{"compound": "4L GaSe (AbbA/CaaC/AccA/CaaC)", "system": "sites labeled bottom to top, uppercase for anions and lowercase for cations", "method": "r2SCAN+rVV10", "remark": "not checked against measurements", "fraction of the CBM state localized on layer 1 from the bottom [%]": 18, "fraction of the CBM state localized on layer 2 from the bottom [%]": 31, "fraction of the CBM state localized on layer 3 from the bottom [%]": 31, "fraction of the CBM state localized on layer 4 from the bottom [%]": 20}